First-principles data

Q: What does r2SCAN give for ordered Na0.5Li0.5H3Si2O6 (Cc)?
A: The static dielectric constant is 5.3.

Q: What does LDA give for Cu8 Ti7 W1 (Amm2)?
A: The density of states within about 0.4 eV of the Fermi level is 0.660 states/eV per atom.